Simulation summary

alpha-Al2O3 [R-3c], C on Al's site next to Si on Al's site, charge +1, spin 1/2, about C3 symmetry, nucleus: O with 1 C at 1.39 Å and 3 Al at 1.97 to 2.17 Å, 1.39 Å from the atom with the most spin, mean of 3 alike
functional: r2SCAN on HSE06 geometries
remark: in a test radical the isotropic part was over 25% off the all-electron value
¹⁷O isotropic hyperfine coupling constant: -22.4 MHz
electron–nuclear dipolar coupling constant T for ¹⁷O (A∥ = A_iso + 2T): -13.6 MHz

monoclinic HfO2 [P21/c], Hg on Hf's site, charge -3, spin 1/2, about C1 symmetry, nucleus: O with 3 Hf at 2.06 to 2.12 Å, 2.39 Å from the atom with the most spin
functional: r2SCAN on HSE06 geometries
remark: this charge is never the stable one; in a test radical the isotropic part was over 25% off the all-electron value
¹⁷O isotropic hyperfine coupling constant: -94.6 MHz
electron–nuclear dipolar coupling constant T for ¹⁷O (A∥ = A_iso + 2T): -7.33 MHz

monoclinic ZrO2 [P21/c], C on O's site next to La on Zr's site, charge 0, spin 1/2, on the O site with 4 Zr at a mean 2.21 Å, about C1 symmetry, nucleus: O with 4 Zr at 2.13 to 2.39 Å, 2.63 Å from the atom with the most spin
functional: r2SCAN on HSE06 geometries
remark: in a test radical the isotropic part was over 25% off the all-electron value
¹⁷O isotropic hyperfine coupling constant: -11.8 MHz
electron–nuclear dipolar coupling constant T for ¹⁷O (A∥ = A_iso + 2T): -4.15 MHz